| Compound | Symmetry | Case | Method | Result |
|---|---|---|---|---|
| Cl6 Cs1 Sb1 | R-3 | neutral missing Cs atom, 32 atoms/cell | PBEsol | net spin magnetisation per cell 0.998 μ_B; maximum local spin moment 0.044 μ_B |
| Hf4 Pd1 | I4/mmm | substitutional Nb on the Hf site (13-fold site), 1 of 20 replaced | r2SCAN | a 3.186 Å; lattice parameter c 20.08 Å; average distance from the impurity site to the 13 nearest atoms 3.086 Å; relative change in volume per atom -0.749 % |
| Ba4 I2 Pd1 Se1 | P2/m | neutral missing Pd atom, 32 atoms/cell | r2SCAN | N(E) within ~0.4 eV of EF 0.720 states/eV per atom |
| Cu2 O4 Sc1 | I41/a | neutral interstitial H, 28 atoms/cell | r2SCAN | maximum host-atom displacement Δr_max 0.234 Å |